{"compound": "bulk crystalline ZrF4", "space_group": "C2/c", "system": "etch reaction ZrF4(s) + 2 CO(g) → ZrF4(CO)2(g)", "method": "RPBE//r2SCAN+rVV10", "remark": "only r2SCAN+rVV10 has a lab check's verdict", "overall reaction energy per atom removed [eV]": 0.24}
{"compound": "α-AlF3(01-12) at its fivefold site", "system": "reaction Al* + 3 F* + TMEDA(g) → Al vacancy + AlF3(TMEDA)(g) (TMEDA = tetramethylethylenediamine) at a top Al atom (originally bonded to 5 F), 1.92 nm² cell", "method": "ωB97M-V//r2SCAN+rVV10", "remark": "not checked against measurements", "overall reaction energy per atom removed [eV]": 3.22}
{"compound": "LaF3 (0001)", "system": "reaction La* + 3 F* + HI(g) → La vacancy + LaF2I(g) + HF(g) at a top La atom (originally bonded to 9 F), A = 1.33 nm² per surface cell", "method": "ωB97M-V//r2SCAN+rVV10", "remark": "r2SCAN+rVV10 missed its lab check on which materials etch", "overall reaction energy per atom removed [eV]": 6.47}
{"compound": "five-coordinate site of ScF3(100)", "system": "reaction Sc* + 3 F* + Zn(C2H5)2(g) → Sc vacancy + ScF2(C2H5)(g) + ZnF(C2H5)(g) at a top Sc atom (originally bonded to 5 F), A = 1.62 nm² per surface cell", "method": "HSE06-D3(BJ)//r2SCAN+rVV10", "remark": "r2SCAN+rVV10 missed its lab check on which materials etch; the vacancy's form may be peculiar to r2SCAN+rVV10", "overall reaction energy per atom removed [eV]": 7.11}
{"compound": "bulk InF3", "space_group": "R-3c", "system": "etch reaction InF3(s) + 2 HCl(g) → InFCl2(g) + 2 HF(g)", "method": "r2SCAN+rVV10", "overall reaction energy per atom removed [eV]": 2.40}
{"compound": "bulk Co", "space_group": "P63/mmc", "system": "etch reaction Co(s) + H(Me2amd)(g) → Co(Me2amd)(g) + 0.5 H2(g) (Me2amd = N,N'-dimethylacetamidinate)", "method": "r2SCAN+rVV10", "overall reaction energy per atom removed [eV]": 3.76}
{"compound": "F-terminated wurtzite ZnO(10-10) with 11.9 F/nm²", "system": "reaction Zn* + 2 F* + Hhfac(g) → Zn vacancy + ZnF(hfac)(g) + HF(g) at a top Zn atom (originally bonded to 4 F and 1 O), A = 1.34 nm² per surface cell", "method": "RPBE//r2SCAN+rVV10", "remark": "r2SCAN+rVV10 missed its lab check on which materials etch; the surface is metastable, as it has a lower form", "overall reaction energy per atom removed [eV]": 1.17}
{"compound": "fluorinated bixbyite In2O3(111), with 3.4 F per nm²", "system": "reaction In* + 3 F* + Hhfac(g) → In vacancy + InF2(hfac)(g) + HF(g) at a top In atom (originally bonded to 3 O and 3 F), 1.78 nm² cell", "method": "rev-vdW-DF2//r2SCAN+rVV10", "remark": "r2SCAN+rVV10 missed its lab check on which materials etch", "overall reaction energy per atom removed [eV]": 4.89}
{"compound": "(101) facet of anatase TiO2, fluorinated with 10.3 F per nm²", "system": "reaction Ti* + 4 F* + Sn(acac)2(g) → Ti vacancy + TiF3(acac)(g) + SnF(acac)(g) at a top Ti atom (originally bonded to 4 O and 2 F), A = 1.16 nm² per surface cell", "method": "HSE06-D3(BJ)//r2SCAN+rVV10", "remark": "r2SCAN+rVV10 missed its lab check on which materials etch", "overall reaction energy per atom removed [eV]": 3.39}
{"compound": "amorphous HfO2 with 6.7 F per nm²", "system": "reaction Hf* + 4 F* + HBr(g) → Hf vacancy + HfF3Br(g) + HF(g) at a top Hf atom (originally bonded to 5 F and 1 O), 1.19 nm² cell", "method": "rev-vdW-DF2//r2SCAN+rVV10", "remark": "r2SCAN+rVV10 missed its lab check on which materials etch; one patch of a glass that a learned potential made; the surface is metastable, as it has a lower form", "overall reaction energy per atom removed [eV]": 3.62}
{"compound": "bulk MgCl2", "space_group": "R-3m", "system": "etch reaction MgCl2(s) + DME(g) → MgCl2(DME)(g) (DME = 1,2-dimethoxyethane)", "method": "RPBE//r2SCAN+rVV10", "remark": "only r2SCAN+rVV10 has a lab check's verdict", "overall reaction energy per atom removed [eV]": 0.30}
{"compound": "fluorinated α-Al2O3(0001), with 15.3 F per nm²", "system": "reaction Al* + 3 F* + 2 Ga(NMe2)3(g) → Al vacancy + AlF(NMe2)2(g) + 2 GaF(NMe2)2(g) at a top Al atom (originally bonded to 3 O and 3 F), 1.37 nm² cell", "method": "RPBE//r2SCAN+rVV10", "remark": "r2SCAN+rVV10 missed its lab check on which materials etch", "overall reaction energy per atom removed [eV]": 2.73}
{"compound": "bare monoclinic HfO2(-111)", "system": "reaction Hf* + 4 Htfac(g) → Hf vacancy holding 4 H + Hf(tfac)4(g) (tfac = trifluoroacetylacetonate) at a top Hf atom (originally bonded to 6 O), 1.31 nm² cell", "method": "HSE06-D3(BJ)//r2SCAN+rVV10", "remark": "r2SCAN+rVV10 missed its lab check on which materials etch", "overall reaction energy per atom removed [eV]": -2.31}
{"compound": "GaF3(01-12) slab with one more GaF3 unit", "system": "reaction Ga* + 3 F* + 2 SiCl4(g) → GaFCl2(g) + 2 SiFCl3(g) at the added Ga atom (originally bonded to 6 F), A = 2.01 nm² per surface cell", "method": "RPBE//r2SCAN+rVV10", "remark": "r2SCAN+rVV10 missed its lab check on which materials etch", "overall reaction energy per atom removed [eV]": -0.73}
{"compound": "bulk crystalline YF3", "space_group": "Pnma", "system": "etch reaction YF3(s) + 2 pyridine(g) → YF3(py)2(g) (py = pyridine)", "method": "RPBE//r2SCAN+rVV10", "remark": "only r2SCAN+rVV10 has a lab check's verdict", "overall reaction energy per atom removed [eV]": 0.78}
{"compound": "bulk crystalline HfF4", "space_group": "C2/c", "system": "etch reaction HfF4(s) + CH3COOH(g) → HfF3(CH3COO)(g) + HF(g)", "method": "r2SCAN+rVV10", "overall reaction energy per atom removed [eV]": 2.78}
{"compound": "bulk ZnCl2", "space_group": "Pna21", "system": "etch reaction ZnCl2(s) + PMe3(g) → ZnCl2(PMe3)(g)", "method": "rev-vdW-DF2//r2SCAN+rVV10", "remark": "only r2SCAN+rVV10 has a lab check's verdict", "overall reaction energy per atom removed [eV]": 0.33}
{"compound": "bulk crystalline CuCl2", "space_group": "C2/m", "system": "etch reaction CuCl2(s) + HCOOH(g) → CuCl(HCOO)(g) + HCl(g)", "method": "RPBE//r2SCAN+rVV10", "remark": "only r2SCAN+rVV10 has a lab check's verdict", "overall reaction energy per atom removed [eV]": 0.81}
{"compound": "F-terminated β-Ga2O3(010) (11.6 F/nm²)", "system": "reaction Ga* + 3 F* + 2 HCl(g) → Ga vacancy + GaFCl2(g) + 2 HF(g) at a top Ga atom (originally bonded to 3 F and 2 O), A = 1.37 nm² per surface cell", "method": "r2SCAN+rVV10", "remark": "this method missed its lab check on which materials etch; the surface is metastable, as it has a lower form", "overall reaction energy per atom removed [eV]": 4.17}
{"compound": "SnF4 (001)", "system": "reaction Sn* + 4 F* + NH3(g) → Sn vacancy + SnF4(NH3)(g) at a top Sn atom (originally bonded to 6 F), A = 1.65 nm² per surface cell", "method": "HSE06-D3(BJ)//r2SCAN+rVV10", "remark": "not checked against measurements", "overall reaction energy per atom removed [eV]": 2.77}
{"compound": "amorphous AlOF", "system": "reaction Al* + 3 F* + Zn(C2H5)2(g) → Al vacancy + AlF2(C2H5)(g) + ZnF(C2H5)(g) at a top Al atom (originally bonded to 4 F and 2 O), in a rebuilt form of the surface, 1.39 nm² cell", "method": "ωB97M-V//r2SCAN+rVV10", "remark": "r2SCAN+rVV10 missed its lab check on which materials etch; one site of one small amorphous model", "overall reaction energy per atom removed [eV]": 5.93}
{"compound": "β-ZrF4(100) plus one ZrF4 formula unit", "system": "reaction Zr* + 4 F* + 2 H(Me2amd)(g) → ZrF2(Me2amd)2(g) + 2 HF(g) (Me2amd = N,N'-dimethylacetamidinate) at the added Zr atom (originally bonded to 6 F), A = 1.54 nm² per surface cell", "method": "rev-vdW-DF2//r2SCAN+rVV10", "remark": "r2SCAN+rVV10 missed its lab check on which materials etch", "overall reaction energy per atom removed [eV]": 2.22}
{"compound": "NiCl2(10-14)", "system": "reaction Ni* + 2 Cl* + Hhfac(g) → Ni vacancy + NiCl(hfac)(g) + HCl(g) at a top Ni atom (originally bonded to 5 Cl), 1.44 nm² cell", "method": "RPBE//r2SCAN+rVV10", "remark": "r2SCAN+rVV10 missed its lab check on which materials etch", "overall reaction energy per atom removed [eV]": 1.42}